Simulation summary

wurtz-kesterite ZnAg2SiS4, -1% uniaxial strain parallel to [001] / PBEsol (remark: without LO-TO splitting) / top zone-centre optical mode 508 1/cm
Hg3PI3 in No. 6 / PBEsol (remark: without LO-TO splitting) / top zone-centre optical mode 338 1/cm